First-principles data

An In atom (with a share of the trapped electrons; neighbours O at 2.11, 2.19, 2.23 and 2.33 Å; nearest metal Ga at 2.85 Å; 2.25 Å from the defect) at an O vacancy (charge 0; the missing O was bonded to 2 In, 1 Ga and 1 Zn; nearest metals Ga at 1.5 Å, Zn at 2.2 Å, In at 2.3 Å, In at 2.8 Å and Ga at 3.3 Å) in a-InGaZnO4 (cooling rate 270 K/ps) was studied in r²SCAN ΔSCF (remark: not checked against measurements; a learned potential made the glass), where its core-level In 3d binding-energy shift (relative to its element's mean in the defect-free film) equals -0.23 eV.